Computed values

Crystal & System & Functional & Remark & Minimum energy thermochemically required for the reaction at 0 K [eV] \\
\hline
the gas-phase dissociative ionization e⁻ + MoCl(PMe3)2 → Mo(PMe3)2⁺ + Cl + 2 e⁻ & - & r2SCAN-D4//ωB97X-D3(BJ) & not checked against measurements & 8.93 \\
dissociative ionization of gas-phase ReOBr by electron impact to give ReBr⁺ + O + 2e⁻ & - & ωB97M-V//ωB97X-D3(BJ) & not checked against measurements; includes a large, rough spin-orbit shift & 14.35 \\
gas-phase dissociative ionization e⁻ + EtCOOH → CH3CH2CO⁺ + OH + 2 e⁻ & parent molecule: propionic acid & CCSD(T)//ωB97X-D3(BJ) & - & 11.38 \\
dissociative ionization of gas-phase ReH$_{2}$ by electron impact to give ReH⁺ + H + 2e⁻ & - & CCSD(T)//ωB97X-D3(BJ) & not checked against measurements; a ground state's spin is unsure & 9.98 \\
the gas-phase dissociative ionization e⁻ + Si(OH)2(OMe) → Si(OH)(OMe) + OH⁺ + 2 e⁻ & - & B2GP-PLYP-D3(BJ)//ωB97X-D3(BJ) & not checked against measurements & 16.33 \\
the gas-phase ion-pair formation e⁻ + InBr3(NCMe) → InBr3⁻ + MeCN⁺ + e⁻ & NCMe: acetonitrile & B2GP-PLYP-D3(BJ)//ωB97X-D3(BJ) & not checked against measurements & 10.54 \\
dissociative ionization of gas-phase AsClBr$_{2}$ by electron impact to give AsClBr⁺ + Br + 2e⁻ & - & PBE0-D3(BJ)//ωB97X-D3(BJ) & not checked against measurements & 11.12 \\
the gas-phase ion-pair formation e⁻ + GaHMe → GaH⁺ + CH3⁻ + e⁻ & - & PBE0-D3(BJ)//ωB97X-D3(BJ) & not checked against measurements & 9.95 \\
gas-phase dipolar dissociation e⁻ + AlCl₂(OH₂) → AlCl₂⁻ + H₂O⁺ + e⁻ & - & ωB97M-V//ωB97X-D3(BJ) & not checked against measurements & 10.85 \\
dissociative ionization of gas-phase GaCl(NH$_{3}$) by electron impact to give Ga(NH$_{3}$)⁺ + Cl + 2e⁻ & - & r2SCAN-D4//ωB97X-D3(BJ) & not checked against measurements & 9.91 \\
gas-phase ion-pair formation e⁻ + GeMe3(SMe) → GeMe3⁺ + SMe⁻ + e⁻ & - & B2GP-PLYP-D3(BJ)//ωB97X-D3(BJ) & not checked against measurements & 7.92 \\
gas-phase dissociative ionization e⁻ + ZrCpMe2 → ZrMe2⁺ + Cp + 2 e⁻ & - & ωB97M-V//ωB97X-D3(BJ) & not checked against measurements & 10.74 \\
gas-phase ion-pair formation e⁻ + GeCl2(py) → GeCl(py)⁺ + Cl⁻ + e⁻ & py: pyridine & B2GP-PLYP-D3(BJ)//ωB97X-D3(BJ) & not checked against measurements & 6.30 \\
gas-phase ion-pair formation e⁻ + Ta(NtBu)(NEt2)2 → Ta(NtBu)(NEt2)⁻ + NEt2⁺ (rearranged) + e⁻ & - & B2GP-PLYP-D3(BJ)//ωB97X-D3(BJ) & not checked against measurements & 8.57 \\
gas-phase dissociative electron attachment e⁻ + Ge(OEt)3 → Ge(OEt)2⁻ + OEt & - & ωB97M-V//ωB97X-D3(BJ) & not checked against measurements; a structure keeps a stray imaginary mode & 1.14 \\
gas-phase ion-pair formation e⁻ + OiPr → iPr⁺ + O⁻ + e⁻ & parent molecule: isopropoxyl radical & CCSD(T)//ωB97X-D3(BJ) & not checked against measurements & 9.88 \\
gas-phase dissociative ionization e⁻ + NbCl4(NHMe) → NbCl3(NHMe)⁺ + Cl + 2 e⁻ & - & ωB97M-V//ωB97X-D3(BJ) & not checked against measurements & 10.23 \\
gas-phase dissociative electron attachment e⁻ + BHMeCl → BMeCl⁻ + H & - & r2SCAN-D4//ωB97X-D3(BJ) & not checked against measurements & 3.83 \\
gas-phase dissociative electron attachment e⁻ + Zr(NEtMe)3 → Zr(NEtMe)2⁻ + NEtMe & - & ωB97M-V//ωB97X-D3(BJ) & not checked against measurements & 3.44 \\
the gas-phase dissociative electron attachment e⁻ + ZnMe(iPr) → Zn(iPr)⁻ + CH3 & - & PBE0-D3(BJ)//ωB97X-D3(BJ) & not checked against measurements & 2.16 \\
gas-phase dissociative electron attachment e⁻ + Al(EtCp) → Al + EtCp⁻ & - & ωB97M-V//ωB97X-D3(BJ) & not checked against measurements & 2.35 \\
the gas-phase dissociative ionization e⁻ + Rh(EtCp)(cod) → Rh(EtCp) + cod⁺ + 2 e⁻ & cod: 1,5-cyclooctadiene & r2SCAN-D4//ωB97X-D3(BJ) & not checked against measurements & 12.22 \\
gas-phase ion-pair formation e⁻ + C5Me5H → C10H15⁺ (SMILES [CH2]C1=C(C)C(C)C(C)=C1C) + H⁻ + e⁻ & parent molecule: pentamethylcyclopentadiene & B2GP-PLYP-D3(BJ)//ωB97X-D3(BJ) & not checked against measurements & 9.67 \\
gas-phase dissociative ionization e⁻ + Zr(MeCp)2 → Zr(MeCp) + MeCp⁺ + 2 e⁻ & - & r2SCAN-D4//ωB97X-D3(BJ) & not checked against measurements; a ground state's spin is unsure & 12.35 \\